SnGe2Se3 (space group P-3m1, #164), under biaxial strain of +3% in the (0001) plane; r2SCAN; strain energy per atom 12.88 meV per atom; avg. in-plane stress (+ = tension) 2.794 GPa
Ru4TaTi (space group F-43m, #216); PBE; density ρ 11.31 g cm⁻³; ⟨dNN⟩ 2.683 Å; lattice constant a 7.190 Å; average distance from the Ru site to its 6 nearest neighbors 2.542 Å
tetragonal double perovskite WCdSr2O6; LDA; calculated band gap 3.0 eV
Nb2BiSbS4 (space group P-3m1, #164), under biaxial strain of +1% in the (0001) plane; PBE; lattice constant a 3.420 Å; lattice parameter c 17.37 Å; density ρ 6.087 g cm⁻³; ⟨dNN⟩ 2.575 Å; minimum first-shell distance around Sb 2.772 Å; first-shell Sb bond distance (max.) 2.772 Å
hexagonal-diamond Ge (space group P63/mmc, #194), +2% uniaxial strain parallel to [11-20]; rev-vdW-DF2; lowest zone-center optical phonon frequency (negative if imaginary) 47.16 cm-1
Ni3CoSi4 (space group Pmc21, #26), under biaxial strain of +2.4% in the (001) plane; PBEsol; volume per atom 12 Å³ per atom
InGaPSb (space group Pmm2), on the lattice of InGaPAs; PBEsol; ⟨dNN⟩ 2.421 Å; average distance from the Sb site to its 4 nearest neighbors 2.594 Å
hcp Ag (space group P63/mmc, #194); LDA; electronic DOS in a window of about ±0.2 eV centered on the Fermi energy 0.286 states/eV per atom; Fermi velocity averaged over the Fermi surface 12.88 10⁵ m/s
ZnMg3O4 (space group Cmmm, #65), under biaxial strain of +1.2% in the (001) plane; AM05; calculated lowest direct bandgap 3.189 eV
Ta2LiRbO6 (space group Amm2, #38); SevenNet-0 (machine-learned potential); formation energy per atom -2.6 eV/atom
CoGe (space group P213, #198), lattice fixed to that of CoSi; PBE (remark: without LO-TO splitting); maximum zone-center phonon frequency (no LO-TO splitting) 354 cm-1
Mo3WS6Se2 (space group Cm, #8), under an applied pressure of 1.5 GPa; LDA (remark: doubtful); average electron effective mass 0.49 m_e
In6TeS2Se3, nanosheet, isotropic in-plane strain of +2.4%; LDA; IP 5.9 eV
InCo2Ba2 (space group C2, #5); PBE; net magnetic moment μ 0.0 μ_B/atom
perovskite-type Mn4C; r2SCAN; electronic DOS in a window of about ±0.2 eV centered on the Fermi energy 0.981 states/eV per atom; spin polarisation near the Fermi level -49.20 %; maximum site-projected spin moment 4.057 μ_B
GeBi2Sb2Te7 (space group P3m1, #156), under biaxial strain of +1.5% in the (0001) plane; rev-vdW-DF2 (remark: doubtful: the gap is so narrow that the bands may be inverted); directionally averaged hole effective mass (harmonic mean) 0.069 m_e